DFT results

free-standing (100) slab of polar orthorhombic (Pca21) HfO₂ with 6 cation layers, c-axis polarization, (1×2) surface cell, unpassivated, 1 Zr on Hf sites in a 51 Å² cell, dopants in the second cation layer
functional: r2SCAN+rVV10
remark: this method missed its lab check
segregation energy from the film's middle (negative if favorable): -0.019 eV per Zr